Simulation summary

Task: estimate the harmonic transition-state theory on RPBE//rev-vdW-DF2 result for the dissociation of adsorbed CH3CH into adsorbed CH3C and H on the Hf/N-terminated HfN(100) surface.
Answer: log10 of the rate constant of the forward reaction in s⁻¹ at 200 °C -3.7, log10 of the rate constant of the forward reaction in s⁻¹ at 300 °C -0.8, log10 of the rate constant of the forward reaction in s⁻¹ at 400 °C 1.2 and base-10 logarithm of the per-site reverse rate constant in s⁻¹ at 300 °C and unit coverages 4.6

Q: What does r2SCAN meta-GGA give for the 14 non-hydroxyl O atoms (those within 4 Å of the defect) at interstitial H (charge -1; as a hydroxyl; nearest metals In at 2.4 Å, Zn at 2.5 Å, Zn at 2.5 Å, In at 2.6 Å and Zn at 3.4 Å) in amorphous InZnO_x (In/Zn = 1/2) (remark: not checked against measurements; a learned potential made the glass; it may ionize in a larger cell; metals trap two of the electrons, and in HSE06 such forms are almost never as stable as charge +1; without the cell's charged background, about 0.2 eV higher per unit of positive charge)?
A: The average initial-state O 1s BE shift vs. the same atoms in the defect-free cell is -0.08 eV.

Q: What does HISS + one-dimensional multiphonon theory with HSE06 coupling give for Co on Sn's site in rutile SnO2 in P42/mnm (net spin 1 μB at charge 0 and 2 μB at charge -1, in a metastable form at charge -1) (remark: a lower electronic state was found; from an extrapolated curve; such values missed their lab check badly, and real capture can be far faster)?
A: The electron capture cross-section σn at room temperature via direct multiphonon emission, defect charge q = 0 before capture is 3.8e-19 cm².

Q: What does r2SCAN meta-GGA give for zb-ZnO:Co with Co on 8.33% of cation sites (σ = 0, single SQS configuration, Zn44Co4O48) (remark: not checked against measurements; a structure has almost no gap, so the k-mesh may be too coarse; an electronic state is unsure)?
A: The energy difference from the wurtzite phase, E − E_wurtzite is 16.9 meV per formula unit.

Task: estimate the DLPNO-CCSD(T)/CBS//B3LYP-D4 plus ωB97M-V/SMD solvation result for acid hydrolysis of the Si–O bond in the low-k organosilicate cluster model Si(CH3)(OH)2-OSiH3 by aqueous H3O⁺ (no additional explicit waters, 1 M etchant, associative pathway) (remark: this method missed its lab check; with so few waters the separated reactants lie too high, so the etchant seems too reactive).
Answer: G(reactant complex) − G(separated reactants) at 25 °C -3.8 kJ mol⁻¹, G(TS1) − G(separated reactants) for Si–O formation at 25 °C 67.0 kJ mol⁻¹, G_rel of the intermediate (adduct, 25 °C, separated reactants as reference) 56.0 kJ mol⁻¹, Gibbs free energy of TS2 (Si–O bond cleavage) relative to the separated reactants at 25 °C 62.0 kJ mol⁻¹ and G_rel of the product complex (25 °C, reference: infinitely separated reactants) 29.6 kJ mol⁻¹

Task: estimate the DFT (PBEsol) result for an interstitial vanadium atom in 3C-SiC (at the global minimum of its migration energy profile) (remark: a rival form or path lies close; not checked against measurements).
Answer: ΔV_rel (q = +2, EF = EV) 13.4 Å^3 and relaxation volume in charge state +2 with the Fermi level at the conduction band minimum 12.2 Å^3

Q: What does HSE06 hybrid DFT give for an Y–La defect pair (YHf–LaHf) in ferroelectric orthorhombic HfO2 (charge -1, spin 1/2, about C1 symmetry, nucleus: O with 1 Hf at 2.06 Å, 1 O at 2.12 Å, 1 Y at 2.23 Å and 1 La at 2.29 Å, with the most spin) (remark: this charge is never the stable one; the electron may be partly the host's own)?
A: The PAW-sphere p spin population of the atom is 0.486 electrons.

Q: What does DD-r2SCAN give for a vacancy–Hf defect pair (VLa–HfAl) in rhombohedral LaAlO3 in R-3c, rhombohedral (ground-state structure at each charge state q) (remark: rough, as the host's stress is far from linear; not checked against measurements)?
A: The ΔV_rel (q = -2, EF = EV) is 13.8 Å^3, the relaxation volume in charge state -2 with the Fermi level at the conduction band minimum is 16.5 Å^3, the formation energy shift per percent of tensile biaxial (001) strain, q = -2, at EF = EV is -241 meV/%, the lowest slope of formation energy vs. tensile strain among defect orientations, uniaxial stress along [100], charge -2, Fermi level at the valence band maximum is -98 meV/% and the maximum strain derivative of the defect formation energy over orientations, uniaxial tension along [100], charge state -2, Fermi level at the VBM is -28 meV/%.